La$_6$PS$_5$ [C2/m, monoclinic] by r²SCAN+rVV10 (remark: metallic, and in good metals electrons carry most of the heat) -> bulk over shear modulus 1.89, longitudinal sound speed 5.13 km/s, transverse sound speed 2.86 km/s, mean sound speed 3.18 km/s, Debye temperature 321 K, minimum lattice thermal conductivity 0.69 W/(m K)
ruthenium(IV) sulfide (RuS$_2$) [Pnnm, orthorhombic] by r2SCAN -> bulk over shear modulus 1.47, longitudinal sound speed 7.43 km/s, transverse sound speed 4.44 km/s, mean sound speed 4.91 km/s, Debye temperature 588 K, minimum lattice thermal conductivity 1.5 W/(m K)
Sr$_3$Ni$_4$In$_4$ [I-43m, cubic] by r2SCAN (remark: metallic, and in good metals electrons carry most of the heat) -> bulk over shear modulus 2.21, longitudinal sound speed 4.05 km/s, transverse sound speed 2.15 km/s, mean sound speed 2.40 km/s, Debye temperature 253 K, minimum lattice thermal conductivity 0.58 W/(m K)
La$_8$As$_4$P$_3$S [R-3m, rhombohedral] by r²SCAN+rVV10 (remark: metallic, and in good metals electrons carry most of the heat) -> bulk over shear modulus 1.64, longitudinal sound speed 4.95 km/s, transverse sound speed 2.87 km/s, mean sound speed 3.19 km/s, Debye temperature 312 K, minimum lattice thermal conductivity 0.64 W/(m K)
glaserite-type K$_3$ErV$_2$O$_8$ [P-3m1, trigonal] by r2SCAN -> bulk over shear modulus 1.83, longitudinal sound speed 4.81 km/s, transverse sound speed 2.71 km/s, mean sound speed 3.01 km/s, Debye temperature 355 K, minimum lattice thermal conductivity 0.89 W/(m K)
InNbO3 [R-3] by r2SCAN -> bulk over shear modulus 1.63, longitudinal sound speed 3.31 km/s, transverse sound speed 1.92 km/s, mean sound speed 2.13 km/s, Debye temperature 244 K, minimum lattice thermal conductivity 0.59 W/(m K)
Ca$_3$Mg$_2$V$_3$O$_{12}$ [I4$_1$/acd, tetragonal] by r²SCAN+U -> bulk over shear modulus 1.89, longitudinal sound speed 7.49 km/s, transverse sound speed 4.18 km/s, mean sound speed 4.65 km/s, Debye temperature 605 K, minimum lattice thermal conductivity 1.7 W/(m K)
BaIr$_2$Cu [R3m, rhombohedral] by r2SCAN (remark: metallic, and in good metals electrons carry most of the heat) -> bulk over shear modulus 2.59, longitudinal sound speed 3.71 km/s, transverse sound speed 1.88 km/s, mean sound speed 2.10 km/s, Debye temperature 220 K, minimum lattice thermal conductivity 0.51 W/(m K)